{"compound": "PbInNH2", "space_group": "P-6m2, No. 187", "method": "rev-vdW-DF2", "remark": "doubtful", "electronic DOS in a window of about ±0.2 eV centered on the Fermi energy [states/eV per atom]": 0.126}
{"compound": "Ti2PtAg", "space_group": "P4/mmm", "method": "PET-OMat-S (machine-learned potential)", "compression modulus [GPa]": 134}